Simulation summary

- MgWN2 (P63/mmc): DFT-r2SCAN magnetic moment 0.0 μB/atom
- BaGaSn (P6₃/mmc): DFT-PBEsol magnetic moment 0.0 μB/atom
- KNi2In9 (P6/mmm): DFT-PBEsol magnetic moment 0.0 μB/atom
- Ca₂RhH₅ (I4mm): DFT-r2SCAN magnetic moment 0.0 μB/atom
- Zr₄RuPt (I422): DFT (LDA) magnetic moment 0.0 μB/atom
- Sr2CoSbO6 (I4/mmm): r2SCAN+U magnetic moment 0.0 μB/atom
- K₄SeS (P4/mmm): DFT-r2SCAN magnetic moment 0.0 μB/atom
- LaCd₂SbO₆ (R3): DFT-r2SCAN magnetic moment 0.0 μB/atom
- LiNiAsH (P-6m2): DFT-r2SCAN magnetic moment 0.0 μB/atom
- Sr₂BeSi₂O₇ (P4̄2₁m): DFT-r2SCAN magnetic moment 0.0 μB/atom
- HfBeSi (P6₃/mmc): r2SCAN+rVV10 magnetic moment 0.0 μB/atom
- Y2Tl (P63/mmc): r2SCAN+rVV10 magnetic moment 0.3 μB/atom
- PtAu (P4/mmm): DFT-r2SCAN magnetic moment 0.0 μB/atom
- cerussite (PbCO₃) (Pnma): DFT-r2SCAN magnetic moment 0.0 μB/atom
- ThRh₃B (P6̄m2): DFT-r2SCAN magnetic moment 0.0 μB/atom
- KSnBO₃ (P3̄m1): DFT-r2SCAN magnetic moment 0.0 μB/atom